Sr2Ni2Ag (space group Immm) was studied in r²SCAN, where its Ni quadrupolar coupling constant CQ (absolute value) equals 8.57 MHz, its Ni NQR frequency ν_NQR (highest line) equals 4.29 MHz, its principal EFG component Vzz at the Ag site equals -10.4 ×10²¹ V/m² and its EFG asymmetry parameter η at the Ag site equals 0.75.
Within r2SCAN+U, monoclinic FeCuAsO6 (space group No. 15) is found to have a mean Bader effective charge QB of Cu of 1.37 e, a mean Bader effective charge QB of Fe of 1.99 e, a mean Bader effective charge QB of As of 2.89 e and a mean Bader effective charge QB of O of -1.04 e.
orthorhombic Ir3La3Si7 (space group No. 38) was studied in r²SCAN, where its mean Bader effective charge QB of La equals 1.56 e, its mean Bader effective charge QB of Ir equals -2.06 e and its mean Bader effective charge QB of Si equals 0.21 e.
Within r²SCAN, tetragonal AuMoHf2 (space group No. 123) is found to have a lightness (L*) of 74, a redness (a*) of -1, a colour coordinate b* of -1 and a metric chroma C*ab of 1.